Calculated properties

We ran PBEsol on the band of the antisymmetric Si-O stretch of O bonded to Hf and two Si (the higher in wavenumber of 2 such; one mode per cell) at the reacting site after the step HfCl4 → HfCl3* + Cl* on bare α-quartz SiO2(0001), closed by siloxane bridges (1.4 nm² cell) (remark: not checked against measurements; the product may have lower forms) and found that its infrared intensity (per cell, field normal to the surface) is 26 km/mol.

We ran PBEsol on the band of the wag of OH2 bonded to Al (the lower in wavenumber of 2 such; one mode per cell) on AlN(0001), with OH on three in four of the top Al atoms and H2O on the rest (1.0 nm² cell) (remark: not checked against measurements; the slab has an unscreened polarization field) and found that its infrared intensity (per cell, field normal to the surface) is 38 km/mol.